With DFT-PBEsol, we obtain for Mg2CdZnO4 (space group Pm, #6) (biaxially strained by +1.6% in the (001) plane) a longest center-to-vertex distance in the Zn coordination polyhedron of 2.018 Å and a perpendicular strain ε⊥ along the (001) normal of -1.751 %.

Calculations on CdZnCl2Br2 (space group Cm, #8) (biaxially strained by +1% in the (100) plane) with r2SCAN+D3(BJ) yield a longest center-to-vertex distance in the Zn coordination polyhedron of 2.642 Å and a perpendicular strain ε⊥ along the (100) normal of -0.753 %.

Calculations on Mg2CdZnS4 (space group Pm, #6) (biaxially strained by +2.25% in the (010) plane) with DFT-PBEsol yield a longest center-to-vertex distance in the Zn coordination polyhedron of 2.383 Å and a perpendicular strain ε⊥ along the (010) normal of -1.950 %.

Calculations on ordered Mg0.4Zn0.6O (space group Cm, #8) (+0.5% uniaxial deformation along [100]) with DFT (LDA) yield a longest center-to-vertex distance in the Zn coordination polyhedron of 1.962 Å and an avg. transverse strain εT of -0.152 %.

Calculations on CdHg2Zn2Te5 (space group Imm2, #44) with DFT-PBEsol yield a longest center-to-vertex distance in the Zn coordination polyhedron of 2.661 Å.

Calculations on Mg2ZnO3 (space group C2/m, #12) (biaxially strained by -2% in the (001) plane) with DFT-PBEsol (remark: doubtful) yield a longest center-to-vertex distance in the Zn coordination polyhedron of 2.171 Å.

With DFT-PBE, we obtain for BeZn2 (space group Amm2, #38) (biaxially strained by -1% in the (100) plane) a longest center-to-vertex distance in the Zn coordination polyhedron of 2.840 Å and a perpendicular strain ε⊥ along the (100) normal of 0.757 %.

Calculations on MgCd2ZnTe4 (space group Cm, #8) (+1% uniaxial deformation along [001]) with DFT-PBE yield a longest center-to-vertex distance in the Zn coordination polyhedron of 2.735 Å and an avg. transverse strain εT of -0.313 %.

Calculations on ordered Mg0.5Zn0.5O (space group Pmn21, #31) (biaxially strained by +1% in the (001) plane) with DFT-PBEsol yield a longest center-to-vertex distance in the Zn coordination polyhedron of 1.998 Å and a perpendicular strain ε⊥ along the (001) normal of -1.135 %.

With DFT-PBEsol, we obtain for CaCdZn2O4 (space group Amm2, #38) a longest center-to-vertex distance in the Zn coordination polyhedron of 2.013 Å.

Calculations on ordered Mg0.25Zn0.75O (space group Cm, #8) (biaxially strained by +1.2% in the (100) plane) with DFT-PBEsol yield a longest center-to-vertex distance in the Zn coordination polyhedron of 1.999 Å and a perpendicular strain ε⊥ along the (100) normal of -1.321 %.

With DFT-PBEsol, we obtain for MgHgZnTe3 (space group Imm2, #44) (-1% uniaxial deformation along [010]) a longest center-to-vertex distance in the Zn coordination polyhedron of 2.652 Å and an avg. transverse strain εT of 0.329 %.

Calculations on LaZn2 (space group Imma) (at 2 GPa) with DFT-r2SCAN yield a longest center-to-vertex distance in the Zn coordination polyhedron of 2.745 Å and a relative volume change of -3.923 %.

Calculations on Mo2Re2ZnAl (space group Cm, #8) (biaxially strained by +1.2% in the (100) plane) with DFT-PBEsol yield a longest center-to-vertex distance in the Zn coordination polyhedron of 3.206 Å and a perpendicular strain ε⊥ along the (100) normal of -1.399 %.

With DFT-PBE, we obtain for ZnAl2 (space group P-3m1, #164) (-3% (0001) biaxial strain, out-of-plane dimension fixed) (remark: doubtful: the k-mesh, or the interpolation on it, may be too coarse) a longest center-to-vertex distance in the Zn coordination polyhedron of 2.806 Å.

With DFT (LDA), we obtain for CdZnW2O8 (space group P2, #3) (+3% uniaxial deformation along [010]) a longest center-to-vertex distance in the Zn coordination polyhedron of 2.313 Å and an avg. transverse strain εT of -0.941 %.

Calculations on CdZn2O3 (space group Cm, #8) (+2% uniaxial deformation along [010]) with DFT-PBEsol yield a longest center-to-vertex distance in the Zn coordination polyhedron of 2.038 Å and an avg. transverse strain εT of -0.762 %.

Calculations on cesium tetrabromozincate (space group Pnma, #62) with DFT-r2SCAN yield a longest center-to-vertex distance in the Zn coordination polyhedron of 2.416 Å.

Calculations on zinc metastannate (space group C2/m, #12) (+3% uniaxial deformation along [001]) with DFT (LDA) yield a longest center-to-vertex distance in the Zn coordination polyhedron of 1.996 Å and an avg. transverse strain εT of -0.939 %.

With DFT-r2SCAN, we obtain for ZnPtO3 (space group Cmcm, #63) (under 4 GPa) a longest center-to-vertex distance in the Zn coordination polyhedron of 2.028 Å and a relative volume change of -2.225 %.

Calculations on LaZnSn (space group Ima2, #46) (-0.8% uniaxial deformation along [010]) with DFT-PBEsol yield a longest center-to-vertex distance in the Zn coordination polyhedron of 2.673 Å.

Calculations on Au7Zn (space group P2/m, #10) (-0.75% uniaxial deformation along [010]) with DFT-PBEsol yield a longest center-to-vertex distance in the Zn coordination polyhedron of 2.898 Å and an avg. transverse strain εT of 0.318 %.

Calculations on CdZn3S2Se2 (space group Cmm2) with DFT-PBE yield a longest center-to-vertex distance in the Zn coordination polyhedron of 2.485 Å.

With DFT-r2SCAN, we obtain for Cd5ZnSSe5 (space group Cm, #8) (+2.4% uniaxial deformation along [010]) a longest center-to-vertex distance in the Zn coordination polyhedron of 2.537 Å and an avg. transverse strain εT of -0.851 %.